| crystal | symmetry | system | functional | remark | net magnetic moment [μB/atom] |
|---|---|---|---|---|---|
| orthorhombic chromium vanadate | Cmcm | - | r2SCAN meta-GGA | not the ground state | 0.50 |
| B4 Fe2 Ni1 Pt1 | Pm | -3% biaxial strain in the (001) plane | r2SCAN meta-GGA | - | 0.45 |
| Sr2HfRuO6 | I4/m | +2% biaxial strain in the (100) plane, other dimensions held | RPBE | - | 0.20 |
| MnO2 | P42nm | +1% uniaxial strain along [110], other dimensions held | mBJ | - | 0.00 |
| Fe2 Ni1 Pt1 | Cmmm | -2% uniaxial strain along [001] | DFT (PBEsol) | - | 1.63 |
| Cd1 Ni1 O10 V3 | C2/m | - | r2SCAN meta-GGA | - | 0.07 |
| Mg3Ni3VO8 | C2/m | - | PBE+U | - | 0.47 |
| F5 Mn1 V1 | C2/c | - | r2SCAN meta-GGA | - | 1.00 |
| Cd1 Fe1 Te2 | P-4m2 | - | DFT (PBEsol) | - | 0.00 |
| Hf1 O8 Ti2 V1 | P2 | -2% uniaxial strain along [010] | DFT-LDA | - | 0.08 |
| Al1 O6 Ru1 Sb2 | C2/m | - | MS2 | - | 0.10 |
| Br4 Co1 Cr1 | Cmmm | at 2 GPa | DFT-LDA | - | 0.17 |